DFT results

Task: estimate the optB88-vdW//rev-vdW-DF2 result for CO(ads) on W(110) (slab cell with a surface area of 1.14 nm²) (remark: a forced packing, past saturation; lies above a mixture of thinner and denser layers in rev-vdW-DF2).
Answer: E_ads per adsorbate at 15.8 nm⁻² (average, negative = bound) -1.32 eV

Task: estimate the HSE06 on r2SCAN geometries result for an O atom (bonded to 3 In and 1 Ga; 3.37 Å from the defect) at interstitial H (charge -1; as H on metal; nearest metals In at 1.7 Å, Zn at 2.5 Å, Ga at 2.7 Å, Ga at 2.7 Å and Ga at 3.6 Å) in InGaZnO4 (amorphous, quench rate = 3 K/ps) (remark: such values missed their lab check; a learned potential made the glass; usually not the lowest form at this charge; includes a lasting rearrangement of the glass).
Answer: ¹⁷O quadrupole coupling constant (C_Q) 2.97 MHz

Q: What does HSE06 give for a Si dangling bond (backed by three N) with added Cl near the interface of SiO2 on Si3N4 (6.8 Å from interface 1 on the amorphous Si3N4 side) (remark: one site in one model; a metastable level; the glass itself may hold the carrier; a lower structure may be missing; the passivant doesn't stay bonded at the defect; the defect moves or rebonds away from this site; this method missed its lab check)?
A: The (+2/+1) charge transition level above the a-Si3N4 VBM is 0.94 eV.

Task: estimate the HSE06-D3(BJ)//r2SCAN+rVV10 with a CCSD(T) cluster correction result for the etch step (*C)3SiH + I(g) → (*C)3Si• + HI(g) (I• taking H) on H-terminated 4H-SiC(0001) (one H per surface Si atom) (A_cell = 0.98 nm²) (remark: not checked against measurements; on the hexagonally stacked one of this polytype's two terraces; without the halogen atom's spin-orbit coupling).
Answer: E_ads = E(surface + reactant) − E(surface) − E(reactant) -0.24 eV and E(separated products) − E(separated reactants) 0.74 eV

Task: estimate the HSE06 on r2SCAN geometries result for an additional magnesium atom in the amorphous Al2O3 matrix (EF at midgap) (remark: not checked against measurements; a learned potential made the glass).
Answer: thermodynamically stable charge state 2 e

Task: estimate the PBEsol ΔSCF on r2SCAN+rVV10 geometries result for a surface Hf atom (bonded to 6 O; 3.3 Å below the surface's top heavy atom; one of 4 alike) of amorphous HfO2 with a surface OH density of 6.7 nm⁻² (remark: its lab check passed, but had no case like this; one small patch, and a learned potential made the glass; less sure for a transition metal in a compound).
Answer: binding energy offset of the hafnium 4f7/2 photoemission peak from the substrate's own peak 0.26 eV

Task: estimate the HSE06 result for polar orthorhombic (Pca2_1) Hf0.5Zr0.5O2, Al on 6.25% of cation sites, Ga on 6.25% of cation sites, compensating O vacancies on 3.12% of O sites (σ = 0, single SQS configuration, Hf14Zr14Al2Ga2O62) (remark: not checked against measurements; the polar phase is strongly distorted).
Answer: bulk modulus (Voigt–Reuss–Hill average) 178 GPa and shear modulus G (VRH) 79 GPa

Q: What does PBEsol (partly with r2SCAN force constants) + T-matrix and Boltzmann transport give for Au on Ga's site in wurtzite GaN in P63mc (charge +1, 3 unpaired electrons, no free-carrier scattering, 1e20 defects/cm³, 300 K, relaxation-time approximation) (remark: the same calculation in r2SCAN missed its lab check on dopants that give free carriers; the defect's scattering is probably a little low; leaves out scattering by the defect's spin or reorientation; from a small supercell, whose images affect the defect strongly)?
A: The phonon frequency at 50% thermal conductivity accumulation is 3.4 THz and the MFP at the 50% point of the phonon thermal conductivity accumulation function is 140 nm.

Q: What does HSE06 on r2SCAN geometries give for a Zn atom (neighbours O at 1.96, 2.00 and 2.07 Å; nearest metal Zn at 2.71 Å; 1.64 Å from the defect) with the most spin in its sphere at an O vacancy (charge +1; the missing O was bonded to 1 In and 2 Zn; nearest metals Zn at 1.6 Å, Zn at 1.7 Å, Zn at 2.7 Å, In at 3.0 Å and In at 3.1 Å) in In-Ga-Zn oxide (amorphous, 1:1:4 metal atomic ratio) (remark: not checked against measurements; a learned potential made the glass; it may ionize in a larger cell; the isotropic part lacks core polarization; this form is never the stable one in HSE06)?
A: The ⁶⁷Zn isotropic hf coupling is 363 MHz, the principal value of A(⁶⁷Zn) with the smallest magnitude is 351 MHz, the principal ⁶⁷Zn hyperfine coupling constant of intermediate magnitude is 353 MHz and the ⁶⁷Zn hyperfine coupling Azz (largest-magnitude principal value) is 384 MHz.

Task: estimate the scalar-relativistic r2SCAN result for an isolated pair of neutral Sr and Pb atoms (lowest electronic state found, positive if the Pb end is positive).
Answer: μ at 2.4 Å separation -2.33 D, μ at 2.6 Å separation -3.00 D and μ at 2.8 Å separation -3.59 D

Q: What does transition-state theory on r2SCAN+rVV10 give for butanoic acid adsorbed on clean TiN(100) surface (in-plane cell area 1.16 nm²) (remark: not checked against measurements)?
A: The Arrhenius Ea for molecular desorption at 250 °C is 1.31 eV, the log10 of the prefactor of molecular desorption in s⁻¹ at 250 °C is 18.0, the log10 of the rate constant for non-dissociative desorption in s⁻¹ at 150 °C is 2.4, the log10 of the rate constant for non-dissociative desorption in s⁻¹ at 250 °C is 5.4, the log10 of the rate constant for non-dissociative desorption in s⁻¹ at 350 °C is 7.4 and the log10 of the rate constant for non-dissociative desorption in s⁻¹ at 450 °C is 8.9.

Task: estimate the r2SCAN ΔSCF on r2SCAN+rVV10 geometries result for a C atom (in C9H24NO3Si, which has no bond to the surface; bonded to 2 H, O and C; 4.1 Å above the adsorbate-free surface's top heavy atom; one of 2 alike) of reacted (3-aminopropyl)triethoxysilane (turned into C9H24NO3Si (with H from the slab, with no bond to the surface)) on H/Ru(0001) (1 ML, fcc hollow) (adsorption density 0.63 nm⁻²) (remark: its lab check passed, but had no case like this; other products may be lower; the hole is probably overscreened in this small cell).
Answer: C 1s core-level binding energy (CLBE, Fermi-level reference, aligned to one measured peak) 287.21 eV

Task: estimate the a collision-limit estimate on CCSD(T)//PBE0-D3(BJ) result for the gas-phase reaction TaH → Ta + H (remark: not checked against measurements; spin-orbit coupling is treated only roughly; a ground state's spin is unsure).
Answer: log10 of an upper bound on the high-pressure rate constant in s⁻¹ at 200 °C -9.5, log10 of an upper bound on the high-pressure rate constant in s⁻¹ at 300 °C -5.3 and log10 of an upper bound on the high-pressure rate constant in s⁻¹ at 400 °C -2.2

Task: estimate the r2SCAN + harmonic transition-state theory result for O-vacancy defect near the interface of an amorphous Al2O3 film on amorphous SiO2 (0.6 Å into the amorphous Al2O3 from interface 1, total charge +1, reaction: H in the O vacancy → the vacancy + H on a nearby anion) (remark: one path at one site in one model; only H's modes are counted; no tunnelling; not checked against measurements).
Answer: H/D KIE for the forward step at 125 °C 2.5, H/D KIE for the forward step at 400 °C 1.8, factor by which the reverse reaction is faster with hydrogen than with deuterium at 125 °C 4.2 and factor by which the reverse reaction is faster with hydrogen than with deuterium at 400 °C 2.5

Q: What does RPBE on rescaled rev-vdW-DF2 geometries give for Ti in place of one Ni atom 0.7 Å below the Si-terminated NiSi2(111) surface (remark: the same calculation in rev-vdW-DF2 missed its lab check on pure metals)?
A: The incorporation energy of Ti in place of Ni with respect to crystalline Ti and ferromagnetic crystalline Ni is 1.09 eV.

Q: What does r2SCAN give for the oxygen–carbon complex (O_i–C_i) in diamond cubic Si (charge 0, Cs symmetry, local vibrational mode: the highest of 5)?
A: The fraction of the mode's kinetic energy localized on the defect's C atom is 0.85, the squared amplitude of the normalised mass-weighted eigenvector on a Si atom 1.78 Å from the defect C, larger of 2 such values is 0.07, the squared amplitude of the normalized mass-weighted eigenvector on a Si atom 1.76 Å from the defect C is 0.03, the kinetic energy fraction of the mode localized on the smaller contributor of the 2 Si neighbors at 1.78 Å from the defect C is 0.03 and the angle of the mode eigenvector to a ⟨111⟩ axis at the defect's carbon atom is 15 degrees.

Q: What does scalar-relativistic LDA give for the Ca–Tl pair (neutral atoms, isolated) (lowest state found, impact parameter b = 0, vs. Ecm) (remark: not checked against measurements)?
A: The minimum internuclear distance at a collision energy of 300 eV is 0.881 Å, the minimum internuclear distance at a collision energy of 1000 eV is 0.641 Å and the minimum internuclear distance at a collision energy of 3000 eV is 0.4514 Å.

Task: estimate the collision-limit rate theory on ωB97M-V//ωB97X-D3(BJ) result for the gas-phase protolysis Ir(acac)(cod) + CH3OH → Ir(CH3O)(cod) + Hacac (Hacac: acetylacetone (enol), acac: acetylacetonate, cod: 1,5-cyclooctadiene) (remark: this method missed its lab check on rates; no saddle was found, and the real rate may be far lower).
Answer: base-10 logarithm of an upper limit to the limiting high-pressure rate constant k∞ in cm³ molecule⁻¹ s⁻¹ at 100 °C -29.1, base-10 logarithm of an upper limit to the limiting high-pressure rate constant k∞ in cm³ molecule⁻¹ s⁻¹ at 200 °C -24.5, base-10 logarithm of an upper limit to the limiting high-pressure rate constant k∞ in cm³ molecule⁻¹ s⁻¹ at 300 °C -21.6 and base-10 logarithm of an upper limit to the limiting high-pressure rate constant k∞ in cm³ molecule⁻¹ s⁻¹ at 400 °C -19.4

Q: What does r2SCAN give for cleavage through a sheet of interstitial H in the (110) plane of Mo in Im-3m (3.56 H per nm² or 1 per 4 primitive cells of the plane, neutral cell, cut between atomic planes 2.23 Å apart)?
A: The rigid-body separation energy E_sep at a crack opening of 2.2 Å is 5.021 J m⁻² and the rigid separation energy in the large-separation limit is 5.596 J m⁻².

Q: What does PBEsol on HSE06 geometries give for a substitutional carbon impurity at the nitrogen site in wurtzite AlN in P6_3mc (charge +2, spin 1/2, about Cs symmetry, nucleus: Al with 4 N at 1.86 to 2.01 Å, 3.02 Å from the atom with the most spin, mean of 2 alike) (remark: this charge is never the stable one; the ground state is unsure; the isotropic part lacks core polarization)?
A: The a_iso(²⁷Al) is 24.4 MHz and the axial part b of the aluminum-27 hyperfine interaction (A∥ = A_iso + 2b) is 3.47 MHz.

Task: estimate the HSE06 on r2SCAN geometries result for the intrinsic I2 fault on the (0001) plane in BeO in P6_3mc (3% out-of-plane tensile strain, with work against the resulting constant stress counted in the energy) (remark: not checked against measurements).
Answer: planar fault energy 72.6 mJ/m²

Q: What does r2SCAN+rVV10 give for S-site Ge in free-standing 1T-HfS2 single layer (remark: such values missed their lab check)?
A: The acceptor ionization energy (0/-1) is 1.47 eV, the Ec − ε(0/-1) is 0.16 eV, the vacuum-referenced (0/-1) charge transition level is -5.24 eV, the ε(-1/-2) − Ev is 1.82 eV, the Ec − ε(-1/-2) is -0.20 eV and the vacuum-referenced (-1/-2) charge transition level is -4.89 eV.

Q: What does r2SCAN give for an O atom (bonded to 3 Ga; 2.83 Å from the defect) at interstitial H (charge +1; as a hydroxyl; nearest metals Ga at 2.4 Å, Zn at 2.5 Å, Ga at 2.7 Å, Ga at 2.8 Å and Zn at 2.8 Å) in amorphous GaZnO_x (Ga/Zn = 2/1) (remark: such values missed their lab check; a learned potential made the glass)?
A: The ¹⁷O quadrupole coupling constant (C_Q) is 4.51 MHz and the EFG asymmetry parameter η is 0.34.

Task: estimate the r2SCAN-D4/SMD//B3LYP-D4 with 12 explicit outer waters result for the substitution of H2O in [Pt(H2O)4]²⁺ by Cl⁻ to give [PtCl(H2O)3]⁺ in water (remark: the same calculation in ωB97M-V/SMD missed its lab check; the method's mean absolute error on like measurements is 1.9 log units).
Answer: log10 of the stability constant at 25 °C 5.6